DFT-r2SCAN run on YPS (Pnma), (001) surface, ending in S over S and Y finished: change in distance of the outermost S atoms from the slab midplane on relaxation = 0.06 Å
DFT-HSE06 run on diamond cubic Si (Fd-3m), Ga on Si's site next to Pt on Si's site (remark: shallow levels aren't counted) finished: highest stable charge state q_max = 1 e, lowest stable q = -1 e